Computed values

the loss of one H atom from adsorbed CH₂NC(CH₃)NC to the Ru(0001) surface, leaving CHNC(CH₃)NC* and H* was studied in harmonic transition-state theory on rev-vdW-DF2 (remark: this method missed its lab check on barriers), where its decadic logarithm of the forward rate coefficient in s⁻¹ at 200 °C equals 11.5, its decadic logarithm of the forward rate coefficient in s⁻¹ at 300 °C equals 11.8, its decadic logarithm of the forward rate coefficient in s⁻¹ at 400 °C equals 12.0 and its common logarithm of the rate constant of the back reaction in s⁻¹ per site, at 300 °C and unit coverages equals 7.6.
Within harmonic transition-state theory on RPBE//rev-vdW-DF2, the reaction MoO2(acac)2* → MoO2(acac)* + acac* on Mo(110) precovered with 9.1 H per nm² (1.75 nm² cell, acac: acetylacetonate) (remark: the barrier may be too high, as the path starts above the reactants' lowest state; the path may rise further; only an estimate, as no saddle converged; may be too fast, as any rise to the separated fragments isn't counted) is found to have a decadic logarithm of the forward rate coefficient in s⁻¹ at 200 °C of -2.3, a decadic logarithm of the forward rate coefficient in s⁻¹ at 300 °C of 0.4, a decadic logarithm of the forward rate coefficient in s⁻¹ at 400 °C of 2.3 and a log10(reaction probability per collision from the gas) at 300 °C, site blocking by the layer ignored of -2.1.
the reaction SiH2CH3* → CH3* + SiH2* on Si-terminated tetragonal MoSi2(112) was studied in harmonic transition-state theory on optB88-vdW//rev-vdW-DF2 (remark: the same calculation in rev-vdW-DF2 missed its lab check on barriers; only an estimate, as no saddle converged), where its decadic logarithm of the forward rate coefficient in s⁻¹ at 200 °C equals 1.5, its decadic logarithm of the forward rate coefficient in s⁻¹ at 300 °C equals 3.4, its decadic logarithm of the forward rate coefficient in s⁻¹ at 400 °C equals 4.7 and its common logarithm of the rate constant of the back reaction in s⁻¹ per site, at 300 °C and unit coverages equals 1.2.
CCHCHCCHC(ads) → CCHCHC(ads) + CHC(ads) on N-covered Rh(111), initial N coverage 4.0 atoms nm⁻² (surface cell area 1.01 nm²) was studied in harmonic transition-state theory on rev-vdW-DF2 (remark: this method missed its lab check on clean surfaces' barriers; the layer rearranges into a higher form than its reference, and a lower one may exist), where its decadic logarithm of the forward rate coefficient in s⁻¹ at 200 °C equals -2.4, its decadic logarithm of the forward rate coefficient in s⁻¹ at 300 °C equals 0.5 and its decadic logarithm of the forward rate coefficient in s⁻¹ at 400 °C equals 2.5.
Within harmonic transition-state theory on RPBE//rev-vdW-DF2, the reaction CH3CH2CH2CH* → CH3CH2CH2C* + H* on Ir(211) is found to have a decadic logarithm of the forward rate coefficient in s⁻¹ at 200 °C of 10.4, a decadic logarithm of the forward rate coefficient in s⁻¹ at 300 °C of 10.9, a decadic logarithm of the forward rate coefficient in s⁻¹ at 400 °C of 11.3 and a common logarithm of the rate constant of the back reaction in s⁻¹ per site, at 300 °C and unit coverages of 6.4.
Within harmonic transition-state theory on rev-vdW-DF2, SiClF₂* → SiF₂* + Cl* on the Si-terminated NiSi₂(111) surface (remark: this method missed its lab check on barriers) is found to have a decadic logarithm of the forward rate coefficient in s⁻¹ at 200 °C of 4.0, a decadic logarithm of the forward rate coefficient in s⁻¹ at 300 °C of 5.4, a decadic logarithm of the forward rate coefficient in s⁻¹ at 400 °C of 6.5 and a common logarithm of the rate constant of the back reaction in s⁻¹ per site, at 300 °C and unit coverages of 6.8.
Within harmonic transition-state theory on rev-vdW-DF2, the surface step SiH₃OC(CH₃)(CHC(CH₃)(O))* → SiH₂OC(CH₃)(CHC(CH₃)(O))* + H* on the Si-terminated CoSi₂(111) surface (remark: this method missed its lab check on barriers; a lower, chelated state may have been missed; the saddle is mainly another motion than the bond's breaking) is found to have a decadic logarithm of the forward rate coefficient in s⁻¹ at 200 °C of 9.3, a decadic logarithm of the forward rate coefficient in s⁻¹ at 300 °C of 9.8 and a decadic logarithm of the forward rate coefficient in s⁻¹ at 400 °C of 10.1.